rev-vdW-DF2 run on the reaction MoO2Cl2* → MoOCl2* + O* on Mo/Si-terminated tetragonal MoSi2(110) (remark: it probably has a faster way to split) finished: Mo-O distance in the transition state (breaking bond) = 2.28 Å, magnitude of the transition state's imaginary frequency (rigid slab) = 133 cm-1, net Bader charge on the adsorbate in the transition state = -2.14 e, zero-point correction to the forward barrier = -0.03 eV
rev-vdW-DF2 run on Mo(H2O)(NH2)_ads → Mo(NH2)_ads + H2O_ads on Mo2N(001) (β phase, Mo/N surface termination) (remark: the saddle is mainly another motion than the bond's breaking) finished: Mo-O distance in the transition state (breaking bond) = 2.56 Å, magnitude of the transition state's imaginary frequency (rigid slab) = 123 cm-1, net Bader charge on the adsorbate in the transition state = -0.08 e, zero-point correction to the forward barrier = -0.04 eV
rev-vdW-DF2 run on MoO2Cl* → MoOCl* + O* on Mo(110) precovered with 8.0 O/nm², surface cell area 1.12 nm² (remark: the barrier may be too high, as the path starts above the reactants' lowest state; the saddle has no imaginary mode on a rigid slab; the layer rearranges into a higher form than its reference, and a lower one may exist) finished: Mo-O distance in the transition state (breaking bond) = 3.02 Å, net Bader charge on the adsorbate in the transition state = -1.81 e, zero-point correction to the forward barrier = -0.02 eV